| Compound | Space group | Theory | Bulk modulus [GPa] | lab value |
|---|---|---|---|---|
| BN (boron nitride) | F-43m | GFN1-xTB (tight binding) | 390 | bulk modulus = 398.6 GPa (c-BN) |